Calculations on La4Y2Si3Se3 in C2/m with r²SCAN yield an energy of formation of -1.5 eV/atom.
With PET-OMat-S (machine-learned potential), we obtain for TiMoSi2C4 in No. 156 a lowest optical phonon at the zone centre (negative if imaginary) of 42.22 cm⁻¹.
Calculations on NaLi2AgI4 in No. 40 with HSEsol (remark: doubtful: it includes the strain energy of another functional's geometry) yield an energy relative to the I-42m order of -0.761 meV/atom.
Calculations on Ti6VCrMn8 in No. 139 with r²SCAN yield a volume of 13 Å³/atom.
With GGA-PBEsol, we obtain for TaFe2Al in P4/mmm a shear modulus (Hill average) of 123.7 GPa, a Young's modulus (Hill average) of 313.2 GPa, an elastic constant C11 of 399.7 GPa, an elastic constant C12 of 156.3 GPa, an elastic constant C13 of 120.5 GPa and an elastic constant C33 of 414.0 GPa.
Calculations on MgLu2SiSe6 in No. 148 with r²SCAN yield a mean electron mass of 0.26 m_e.
Calculations on K3Nb2S11 in No. 15 with GGA-PBEsol (remark: doubtful) yield a hole mass (harmonic mean over directions) of 6.099 m_e.
Calculations on TiFe2Sn in No. 123 with MACE-MPA-0 (machine-learned potential) yield a shear modulus (Hill average) of 73.86 GPa, a Young's modulus (Hill average) of 187.9 GPa, an elastic constant C11 of 257.9 GPa, an elastic constant C12 of 71.49 GPa, an elastic constant C13 of 108.6 GPa and an elastic constant C33 of 159.7 GPa.
Calculations on AgCu4CoSn2 in No. 25 (-1% biaxial strain in the (010) plane) with optPBE-vdW yield a volume of 15 Å³/atom.
With HSE, we obtain for PtCuGaAl in No. 216 a density of states within about 0.2 eV of the Fermi level of 0.184 states/eV per atom and a mean Fermi velocity of 13.81 10⁵ m/s.
Calculations on Sc2TeS in R3m (+2% biaxial strain in the (10-10) plane) with r²SCAN yield a volume of 22 Å³/atom.
With r²SCAN, we obtain for Ti5Pt3 in P-4m2 an energy of formation of -0.9 eV/atom.